Computed values

- orthorhombic SnHf$_2$SiO$_8$ in Cmm2: SevenNet-0+D3(BJ) (machine-learned potential) incompressibility 224 GPa
- Al3PAsSb in P3m1: r²SCAN incompressibility 71 GPa
- orthorhombic TaMoIr$_3$Co$_3$ in Amm2: MACE-MPA-0 (machine-learned potential) incompressibility 288 GPa
- TaNbAl6 in C2/m: MACE-MPA-0 (machine-learned potential) incompressibility 161 GPa
- tetragonal In$_8$PAs$_7$ in I-42m: MACE-MPA-0+D3(BJ) (machine-learned potential) incompressibility 60 GPa
- layered perovskite K$_2$MgF$_4$: GGA-PBEsol incompressibility 51 GPa
- monoclinic BaNi$_2$GeAs in C2/m: SevenNet-0 (machine-learned potential) incompressibility 60 GPa
- cubic lanthanum hexaboride in Pm-3m: GGA-PBEsol incompressibility 181 GPa [measured: bulk modulus 173 GPa (CaB6 type)]